First-principles data

At the r2SCAN level, Sc3As2 in Pnma shows a bulk modulus B0 of 91 GPa.
At the r2SCAN level, SrAu2F8 in I-4 shows a bulk modulus B0 of 28 GPa.
At the r2SCAN level, Sr3Zn2In3 in Cmcm shows a bulk modulus B0 of 37 GPa.
At the r2SCAN level, La5Si3O13 in P6_3/m shows a bulk modulus B0 of 126 GPa.
At the r2SCAN level, Ti3SiN2 in P6_3/mmc shows a bulk modulus B0 of 219 GPa.
At the r2SCAN level, Ni2RhZn3 in Cmmm shows a bulk modulus B0 of 178 GPa.
At the r2SCAN level, SrSiF6 in R-3m shows a bulk modulus B0 of 71 GPa.
According to r2SCAN, Pd3Se4 in Fd-3m has a bulk modulus B0 of 96 GPa.
At the r2SCAN level, CaRhO3 in P2_1/m shows a bulk modulus B0 of 158 GPa.
According to r2SCAN, Mn3Co4As in I4/mmm has a bulk modulus B0 of 204 GPa.
At the r2SCAN level, MgIn3 in P4/mmm shows a bulk modulus B0 of 43 GPa.
According to r2SCAN, Sr2Mn2P2N in C2/m has a bulk modulus B0 of 64 GPa.